Simulation summary

formula  symmetry  functional  remark  result
La₈SnSb₅  I4̄, No. 82  r2SCAN+rVV10  -  magnetic moment 0.00 μ_B/atom
AgCuAl₂S₄  I4̄2m, No. 121  derived from DFT (r2SCAN)  -  starting DFT (r2SCAN) gap for G0W0 1.82 eV
CdIn₂GeN₄  I4̄2m, No. 121  r2SCAN  -  bulk modulus B0 150 GPa
AgHg₂AlTe₄  I4̄2m, No. 121  r2SCAN+rVV10  -  atomic volume 32.4 Å³/atom
Ca₂AlCrO₅ (001) surface  Ima2, No. 46  r2SCAN  may be polar  surface energy γ 1.79 J/m²
Mg2GaSbO6  R3  r2SCAN  -  modulus of rigidity 92 GPa; E 234 GPa
Li₂LaTa₂O₇  I4/mmm, No. 139  r2SCAN  -  bulk modulus B0 115 GPa
Ca₃HgBi₂  P3̄m1, No. 164  r2SCAN  -  atomic volume 30.5 Å³/atom